FeMoVNb (F-43m) was studied in DFT-r2SCAN, where its mean Bader charge (Nb) equals 0.62 e, its mean Bader charge (V) equals 0.74 e, its mean Bader charge (Mo) equals -0.77 e and its mean Bader charge (Fe) equals -0.60 e.
Within DFT-r2SCAN, Sc6YSe8 (Fm-3m) is found to have a mean Bader basin volume (Y) of 14.7 Å³, a mean Bader basin volume (Sc) of 11.5 Å³ and a mean Bader basin volume (Se) of 30.5 Å³.
C7H4AgBrO3 (P2_1/c) was studied in r²SCAN+rVV10, where its formation energy equals -0.3 eV per atom.
Within DFT-HSE06, Cu4BaSeS2 (P4/mmm) is found to have a theoretical band gap of 0.8 eV.